Computed values

[rev-vdW-DF2] Sn4Se3SC4N4F4 [Pm], +1.5% biaxial strain in the (001) plane, other dimensions held: E(ε) − E(0) = 1.074 meV/atom, average in-plane stress (tensile positive) = 0.678 GPa
[MACE-MPA-0 (machine-learned potential)] Ta2MoPd9 [P4/mmm], +3.6% biaxial strain in the (001) plane: E(ε) − E(0) = 29.42 meV/atom, average in-plane stress (tensile positive) = 7.331 GPa
[r2SCAN meta-GGA] CaNi₂As₂ [P4/nmm, No. 129], (001) in-plane biaxial strain of -4.5%: E(ε) − E(0) = 33.46 meV/atom, average in-plane stress (tensile positive) = -7.317 GPa
[PET-MAD-S 1.6 (machine-learned potential)] silver aluminum diselenide (AgAlSe₂) [P4̄m2, No. 115], (001) in-plane biaxial strain of +3%: E(ε) − E(0) = 8.777 meV/atom, average in-plane stress (tensile positive) = 1.866 GPa
[Stillinger-Weber (force field)] Hg₃ZnS₂Se₂ [Cmm2, No. 35], -1% uniaxial strain parallel to [100]: E(ε) − E(0) = 0.503 meV/atom, uniaxial normal stress (compression negative) = -0.621 GPa
[PET-OMAD-S (machine-learned potential)] m-hafnium dioxide, biaxially strained by -2.25% in the (001) plane, cell otherwise fixed: E(ε) − E(0) = 19.71 meV/atom, average in-plane stress (tensile positive) = -12.94 GPa
[r2SCAN meta-GGA] In₃Al₂Sb₃As₂ [Cm, No. 8], (001) in-plane biaxial strain of +1%: E(ε) − E(0) = 1.720 meV/atom, average in-plane stress (tensile positive) = 0.920 GPa
[PET-OMat-S (machine-learned potential)] Sr3RuFe2O9 [P-3m1], +1% biaxial strain in the (11-20) plane, other dimensions held: E(ε) − E(0) = 2.287 meV/atom, average in-plane stress (tensile positive) = 2.887 GPa
[MACE-MPA-0 (machine-learned potential)] TlSe-type InGaTe₂, (100) in-plane biaxial strain of -3%: E(ε) − E(0) = 9.381 meV/atom, average in-plane stress (tensile positive) = -1.644 GPa
[PET-OMAD-S (machine-learned potential)] SrN₆ [P2₁/m, No. 11], +1.5% [100] uniaxial strain, lateral dimensions fixed: E(ε) − E(0) = 0.795 meV/atom, uniaxial normal stress (compression negative) = 1.167 GPa
[MACE-MPA-0 (machine-learned potential)] AuAg₄CuSn₄ [Pm, No. 6], (001) in-plane biaxial strain of +1%: E(ε) − E(0) = 0.623 meV/atom, average in-plane stress (tensile positive) = 0.455 GPa
[GFN1-xTB (tight binding)] GaAl₃SbAs₃ [P3m1, No. 156], (0001) in-plane biaxial strain of +1.2%: E(ε) − E(0) = 2.617 meV/atom, average in-plane stress (tensile positive) = 1.475 GPa